Computed values

LDA+SOC predicts that a neutral P vacancy (8-fold site) in P2 Pa1 (No. 129) (24-atom cell, P-rich) (remark: doubtful: it includes the strain energy of another functional's geometry) has a ΔE$_{f}$ of 2.02 eV.
LDA predicts that neutral In on the Al site in Al1 In1 Zn1 Zr1 (No. 47) (32-atom cell, from the pure elements) (remark: doubtful: it includes the strain energy of another functional's geometry) has a ΔE$_{f}$ of 0.13 eV.
LDA predicts that a neutral C interstitial in Mg6GaSn (P4/mmm) (32-atom cell, from the pure elements) has a ΔE$_{f}$ of 0.67 eV.
r2SCAN predicts that a neutral Pb vacancy in O1 Pb3 Zr5 (No. 193) (36-atom cell, from the pure elements) has a ΔE$_{f}$ of 2.71 eV.